Ag2CuIn in C2/m, monoclinic by r2SCAN => volume 17 Å³ per atom
Hf6Sn2Zn in P-62m, hexagonal by HSE06 => calculated band gap 0.0 eV
TiMn2S6 in P-3m1, Cl substituting for S (site 2 of 3), 1 in 24 by LDA => density of states within about 0.4 eV of the Fermi level 0.443 states/eV per atom, spin polarisation near the Fermi level -35.14 %, net spin moment of the cell 22.49 μB, largest spin moment on one atom 2.913 μB
Ti7Fe6 in R-3m by PBEsol+DMFT => largest lasting moment of a d shell in the paramagnet 0.574 μB, largest instantaneous moment of a d shell 1.860 μB, mass enhancement of the quasiparticles 1.578
PtSTe in C2/m, monoclinic, S_Pt (q = 0) center, 36-atom simulation cell by rev-vdW-DF2 => density of states within about 0.4 eV of the Fermi level 0.284 states/eV per atom
FeMoO4Cl in P4/nmm, sheet, 2 layers by HSE06 (remark: not the ground state) => largest spin moment on one atom 4.163 μB
V3CuAg in Fmm2 by PET-OMat-S (machine-learned potential) => energy of mixing from V3Cu2 and V3Ag2 in the I4/mmm structure 17.78 meV/atom
ordered In0.2Al0.8As0.2Sb0.8 (11-20) in R3m, rhombohedral, 8.7 Å thick film by HSE06 => calculated band gap 1.4 eV
Ca3PdAl3Ge2 in P-62m by PBEsol => density of states within about 0.4 eV of the Fermi level 0.398 states/eV per atom, shear modulus (Hill average) 49.78 GPa, Young's modulus (Hill average) 121.2 GPa, elastic constant C11 121.3 GPa, elastic constant C12 35.77 GPa, elastic constant C13 50.05 GPa
Fe4PtRe3 in Fmm2, orthorhombic by PET-OMat-S (machine-learned potential) => energy of formation 0.0 eV per atom
ordered In0.75Ga0.25P (100) in I-42m, tetragonal, 5.8 Å thick film by LDA (remark: doubtful: it includes the strain energy of another functional's geometry) => surface energy 1.0 J/m²
ordered Ga0.625Al0.375P0.625As0.375 in Pm, monoclinic, O_P center (site 5 of 5), on 1 of 10 sublattice sites by PBEsol => substitution energy -1.2 eV
Al4Co2PtRu in C2/m, monoclinic, Zn_Co center, on 1 of 8 sublattice sites by MS-PBEl (remark: doubtful: it includes the strain energy of another functional's geometry) => substitution energy 1.1 eV
AsCd4ISe2 in I-42m, tetragonal, Te_Se center, on 1 of 8 sublattice sites by r2SCAN => lattice constant a 6.312 Å, lattice constant c 12.67 Å, mean distance from the doped site to its 4 nearest neighbours 2.828 Å, change in volume per atom 1.327 %
zircon-type yttrium orthovanadate, Lu_V center, on 1 of 6 sublattice sites by HSE06 => calculated widest gap near the Fermi level 1.745 eV, calculated gap between filled and empty levels 1.225 eV, net spin moment of the cell 2 μB, largest spin moment on one atom 0.455 μB [expt.: undoped YVO4 (I41/amd): optical gap 4.0 eV (absorption edge, approximate)]
BiLaO2Se (010) in P21/m, monoclinic, 4.1 Å thick film by HSEsol+SOC (remark: doubtful: it includes the strain energy of another functional's geometry) => surface energy 0.5 J/m²